Calculated properties

Q: What does AM05 give for a Cd<sub>3</sub>Zn<sub>2</sub>S<sub>3</sub>Te<sub>2</sub>(010) slab (space group No. 8) (thickness t = 4.2 Å) (remark: doubtful: it includes the strain energy of another functional's geometry)?
A: The E<sub>surf</sub> is 0.26 J/m2.

Task: estimate the r²SCAN+rVV10 result for a Tl<sub>4</sub>ZrTe<sub>4</sub>(110) slab (space group No. 12) (thickness t = 4.0 Å) (remark: doubtful: it includes the strain energy of another functional's geometry).
Answer: E<sub>surf</sub> 0.47 J/m2

Task: estimate the MACE-MPA-0 (machine-learned potential) result for an InMnF<sub>3</sub>(100) slab (space group No. 12) (thickness t = 16.2 Å) (remark: not the ground state).
Answer: E<sub>surf</sub> 0.21 J/m2

Task: estimate the HSE06 hybrid DFT result for a CsICl<sub>6</sub>(11-20) slab (space group No. 166) (thickness t = 10.0 Å).
Answer: E<sub>surf</sub> 0.01 J/m2

Task: estimate the HSE06 hybrid DFT result for an IrSn<sub>4</sub>(100) slab (space group No. 125) (thickness t = 6.3 Å) (remark: doubtful: it includes the strain energy of another functional's geometry).
Answer: E<sub>surf</sub> 0.67 J/m2

Q: What does DFT (PBEsol) give for the (10-10) surface of BaPdAg2In4 (space group R-3m) (5.4 Å film)?
A: The E<sub>surf</sub> is 0.73 J/m2.

Task: estimate the optB88-vdW result for the (010) surface of InGa3N3As (space group Cm) (5.2 Å film) (remark: doubtful: it includes the strain energy of another functional's geometry).
Answer: E<sub>surf</sub> 0.80 J/m2

Q: What does MACE-MPA-0 (machine-learned potential) give for the (001) surface of V4AgS8 (space group I-4m2) (9.6 Å film)?
A: The E<sub>surf</sub> is 0.12 J/m2.

Q: What does MS1 give for a Rh<sub>2</sub>CoSn(100) slab (space group No. 139) (thickness t = 8.0 Å) (remark: doubtful: it includes the strain energy of another functional's geometry)?
A: The E<sub>surf</sub> is 1.88 J/m2.

Q: What does HSE06 hybrid DFT give for an IrF<sub>4</sub>(010) slab (space group No. 43) (thickness t = 16.7 Å)?
A: The E<sub>surf</sub> is 0.67 J/m2.

Task: estimate the HISS result for a V<sub>8</sub>Ir(110) slab (space group No. 139) (thickness t = 12.6 Å) (remark: doubtful: it includes the strain energy of another functional's geometry).
Answer: E<sub>surf</sub> 3.17 J/m2

Task: estimate the HSE06 hybrid DFT result for the (010) surface of Sr6N2OF3 (space group C2/m) (5.6 Å film) (remark: doubtful: it includes the strain energy of another functional's geometry).
Answer: E<sub>surf</sub> 0.92 J/m2

Q: What does r²SCAN+SOC give for a ZrCoSi(001) slab (space group No. 62) (thickness t = 7.0 Å) (remark: doubtful: it includes the strain energy of another functional's geometry)?
A: The E<sub>surf</sub> is 2.67 J/m2.

Task: estimate the HSE06 hybrid DFT result for a RaAgSF(100) slab (space group No. 129) (thickness t = 8.6 Å).
Answer: E<sub>surf</sub> 0.52 J/m2

Q: What does HSE06 hybrid DFT give for a W<sub>8</sub>Ru(110) slab (space group No. 139) (thickness t = 13.3 Å) (remark: doubtful: it includes the strain energy of another functional's geometry)?
A: The E<sub>surf</sub> is 3.81 J/m2.

Q: What does PET-OMAD-S (machine-learned potential) give for a Ti<sub>4</sub>WGe<sub>3</sub>(101) slab (space group No. 140) (thickness t = 9.0 Å)?
A: The E<sub>surf</sub> is 1.98 J/m2.

Q: What does EAM (force field) give for the (11-20) Ti2PtAgAl2 surface (space group No. 187) (t_film = 4.4 Å)?
A: The E<sub>surf</sub> is 1.12 J/m2.

Q: What does PET-OMat-S (machine-learned potential) give for a La<sub>2</sub>RhSn<sub>4</sub>(110) slab (space group No. 38) (thickness t = 8.1 Å)?
A: The E<sub>surf</sub> is 0.80 J/m2.

Task: estimate the AM05 result for a Ti<sub>3</sub>Nb<sub>2</sub>Al<sub>2</sub>(0001) slab (space group No. 166) (thickness t = 20.0 Å) (remark: doubtful: it includes the strain energy of another functional's geometry).
Answer: E<sub>surf</sub> 2.70 J/m2

Q: What does DFT (PBEsol) give for a Ga<sub>3</sub>AlP<sub>3</sub>Sb(11-20) slab (space group No. 160) (thickness t = 7.9 Å)?
A: The E<sub>surf</sub> is 0.68 J/m2.

Q: What does r2SCAN meta-GGA give for the (010) surface of BaSrCrO4 (space group P21/m) (11.5 Å film)?
A: The E<sub>surf</sub> is 0.58 J/m2.

Task: estimate the DFT-LDA result for a Co(0001) slab (space group No. 191) (thickness t = 3.2 Å) (remark: doubtful: it includes the strain energy of another functional's geometry).
Answer: E<sub>surf</sub> 2.95 J/m2
Experimentally, Co (phase not stated) has a mean surface energy of 1.95 J/m² (at melting point).

Q: What does PET-OMat-S (machine-learned potential) give for an YZrPSe(11-20) slab (space group No. 160) (thickness t = 5.7 Å)?
A: The E<sub>surf</sub> is 1.18 J/m2.

Task: estimate the DFT (PBEsol) result for a Sc<sub>2</sub>TiRh<sub>3</sub>(101) slab (space group No. 123) (thickness t = 11.9 Å).
Answer: E<sub>surf</sub> 2.23 J/m2

Q: What does HSE06 hybrid DFT give for a Ba<sub>2</sub>CdAsBi(100) slab (space group No. 36) (thickness t = 9.4 Å)?
A: The E<sub>surf</sub> is 0.61 J/m2.

Task: estimate the DFT (PBEsol) result for a Fe(11-20) slab (space group No. 191) (thickness t = 7.6 Å) (remark: doubtful).
Answer: E<sub>surf</sub> 2.60 J/m2
In the lab, Fe (δ, Im-3m) shows a mean surface energy of 2.22 J/m² (high temperature, near melting point).

Q: What does r2SCAN meta-GGA give for the (110) surface of HfTi3C2N2 (space group P4mm) (10.9 Å film)?
A: The E<sub>surf</sub> is 1.41 J/m2.

Q: What does r2SCAN meta-GGA give for a SrTeO<sub>4</sub>(100) slab (space group No. 60) (thickness t = 8.4 Å)?
A: The E<sub>surf</sub> is 0.98 J/m2.

Q: What does HSE06 hybrid DFT give for the (110) surface of PtSbSe (space group Pmn21) (9.6 Å film) (remark: doubtful: it includes the strain energy of another functional's geometry)?
A: The E<sub>surf</sub> is 0.38 J/m2.

Task: estimate the SevenNet-0 (machine-learned potential) result for an Au<sub>8</sub>Ag<sub>3</sub>In<sub>2</sub>(110) slab (space group No. 65) (thickness t = 21.0 Å).
Answer: E<sub>surf</sub> 0.61 J/m2

Task: estimate the r2SCAN meta-GGA result for the (110) surface of TaNb10 (space group C2/m) (9.6 Å film).
Answer: E<sub>surf</sub> 2.54 J/m2

Q: What does DFT-LDA give for the (010) surface of TaRh6Pt5 (space group Cmmm) (17.4 Å film) (remark: doubtful: it includes the strain energy of another functional's geometry)?
A: The E<sub>surf</sub> is 2.71 J/m2.